Calculated properties

HfSiO4 (space group I41/amd), (100) surface by r²SCAN -> ionization energy 7.8 eV
Cs₃LiHfO₄(001) surface (space group P2₁/m) by r²SCAN -> ionization energy 3.5 eV
PbYBiZrO₆(010) surface (space group P2/c) by r2SCAN+rVV10 -> ionization energy 4.8 eV
Ba₃AlO₄F(010) surface (space group Pnma) by r²SCAN -> ionization energy 3.4 eV